model ruthenium native oxide, disordered RuO₂ on Ru(0001), OH density 3.8 per nm², reaction O-[C3H9Si]* + MoCl5 → O-MoCl4* + [C3H9Si]Cl at a full inhibitor layer of (dimethylamino)trimethylsilane (bound by SiMe3(NMe2) + H* → SiC3H9* + C2H7N; 2.5 per nm²), 1.57 nm² supercell
functional: optB88-vdW//r²SCAN+rVV10
remark: not checked against measurements; from a constrained structure, not a true saddle; its electronic state is in doubt; one patch of a glass that a learned potential made; other bonds change too
E_TS relative to the separated reactants: 1.29 eV
E_TS − E_IS, with the adsorbed state as initial state (IS): 2.10 eV

OH-terminated amorphous Al₂O₃ (7.2 OH nm⁻²), reaction [C2H5S]* + MoO2Cl2 → Cl* + [C2H5S]MoO2Cl at a full inhibitor layer of ethanethiol (bound by EtSH + OH* → C2H5S* + H2O; 4.5 per nm²), less one molecule per cell,, 1.11 nm² supercell
functional: ωB97M-V//r²SCAN+rVV10
remark: not checked against measurements; one patch of a glass that a learned potential made; the slab has a lower form
E_TS relative to the separated reactants: -0.53 eV
E_TS − E_IS, with the adsorbed state as initial state (IS): 0.63 eV
reaction energy from the separated reactants to the adsorbed products: -1.13 eV
reaction energy to the fully separated products, referenced to the separated reactants: -0.26 eV

clean Ru(0001) surface, reaction Hf(OtBu)4 → Hf(OtBu)3* + OtBu* (Hf(OtBu)4 = tetrakis(tert-butoxo)hafnium) at a full inhibitor layer of (dimethylamino)trimethylsilane (bound by SiMe3(NMe2) → SiC5H14N* + ½ H2; 1.9 per nm²), 1.57 nm² supercell
functional: r²SCAN+rVV10
remark: not checked against measurements; from a constrained structure, not a true saddle; the inhibitors move aside, over an unknown barrier
E_TS relative to the separated reactants: 2.51 eV
E_TS − E_IS, with the adsorbed state as initial state (IS): 2.97 eV
transition-state energy difference between the inhibited and uninhibited surfaces (inhibited − uninhibited, each at its best site): 4.95 eV

clean Cu(111) surface, reaction C4H10O3P* + H2 → BuPO3H2 + H* at a full inhibitor layer of butylphosphonic acid (bound by BuPO3H2 → PC4H10O3* + ½ H2; 5.4 per nm²), 1.48 nm² supercell
functional: rev-vdW-DF2//r²SCAN+rVV10
remark: r2SCAN+rVV10 missed its lab check on layers' densities and losses; the saddle may be that of another motion; the top comes before the co-reactant splits
E_TS relative to the separated reactants: 0.96 eV

bare W(110), reaction HfCp2Me2 → Hf(C5H5)2Me* + Me* (HfCp2Me2 = bis(cyclopentadienyl)dimethylhafnium), 1.13 nm² cell
functional: rev-vdW-DF2//r²SCAN+rVV10
remark: r2SCAN+rVV10 missed its lab check on barriers
E_TS relative to the separated reactants: -1.88 eV

a-Si₃N₄ with 4.3 NH₂/nm² and 4.3 NH/nm², reaction [C2H3O2]* + Hf(MeCp)2Me2 → Me* + [C2H3O2]Hf(MeCp)2Me (Hf(MeCp)2Me2 = dimethylbis(methylcyclopentadienyl)hafnium) at a full inhibitor layer of acetic acid (bound by AcOH + NH2* → C2H3O2* + NH3; 4.3 per nm²), 1.16 nm² supercell
functional: ωB97M-V//r²SCAN+rVV10
remark: not checked against measurements; an unconfirmed saddle; its edge-sharing tetrahedra may be unusually reactive; one patch of a glass that a learned potential made; the slab has a lower form
E_TS relative to the separated reactants: 1.34 eV
E_TS − E_IS, with the adsorbed state as initial state (IS): 2.42 eV

bare amorphous HfO2, reaction Hf(NMe2)4 → Hf(NMe2)3* + NMe2* (Hf(NMe2)4 = tetrakis(dimethylamido)hafnium), 1.19 nm² cell
functional: optB88-vdW//r²SCAN+rVV10
remark: r2SCAN+rVV10 missed its lab check on barriers; one patch of a glass that a learned potential made; other bonds change too
E_TS relative to the separated reactants: -3.34 eV

OH-terminated amorphous SiO₂ (4.1 OH nm⁻²), reaction O-H* + MoO2Cl2 → O-MoO2Cl* + HCl at a full inhibitor layer of trimethoxy(phenyl)silane (bound by SiPh(OMe)3 + H* → SiC8H11O2* + CH4O; 2.1 per nm²), 1.45 nm² supercell
functional: optB88-vdW//r²SCAN+rVV10
remark: not checked against measurements; one patch of a glass that a learned potential made; the slab has a lower form
E_TS relative to the separated reactants: -0.20 eV
E_TS − E_IS, with the adsorbed state as initial state (IS): 0.46 eV
reaction energy from the separated reactants to the adsorbed products: -0.49 eV
reaction energy to the fully separated products, referenced to the separated reactants: -0.20 eV

OH-terminated amorphous TiO₂ (4.1 OH nm⁻²), reaction MoCl5 → MoCl4* + Cl* at a full inhibitor layer of aniline (bound by aniline + OH* → C6H6N* + H2O; 2.7 per nm²), 1.46 nm² supercell
functional: rev-vdW-DF2//r²SCAN+rVV10
remark: not checked against measurements; one patch of a glass that a learned potential made
E_TS relative to the separated reactants: -0.79 eV
transition-state energy difference between the inhibited and uninhibited surfaces (inhibited − uninhibited, each at its best site): 0.32 eV

monoclinic ZrO₂(-111), hydroxylated (4.5 bridging OH per nm²), reaction O-H* + Hf(OtBu)4 → O-Hf(OtBu)3* + tBuOH (Hf(OtBu)4 = tetrakis(tert-butoxo)hafnium), 1.33 nm² supercell
functional: ωB97M-V//r²SCAN+rVV10
remark: r2SCAN+rVV10 missed its lab check on barriers
E_TS relative to the separated reactants: -2.30 eV

bare TiN(100), reaction MoCl5 → MoCl4* + Cl* at a full inhibitor layer of methanethiol (bound by MeSH → CH3S* + ½ H2; 6.2 per nm²), 1.78 nm² cell
functional: rev-vdW-DF2//r²SCAN+rVV10
remark: not checked against measurements; the top may be a constrained point on the way into the layer
E_TS relative to the separated reactants: -0.79 eV
transition-state energy difference between the inhibited and uninhibited surfaces (inhibited − uninhibited, each at its best site): 4.04 eV

bare Mo(110), reaction MoO2Cl2 → MoOCl2* + O* at a full inhibitor layer of methanethiol (bound by MeSH → CH3S* + ½ H2; 7.8 per nm²), 1.54 nm² cell
functional: rev-vdW-DF2//r²SCAN+rVV10
remark: not checked against measurements; the top may be a constrained point on the way into the layer
E_TS relative to the separated reactants: -0.12 eV
transition-state energy difference between the inhibited and uninhibited surfaces (inhibited − uninhibited, each at its best site): 4.53 eV